HSE06 hybrid DFT gives ordered BaAl0.5Ga0.5SnH (P3m1) a calculated minimum direct band gap of 1.046 eV.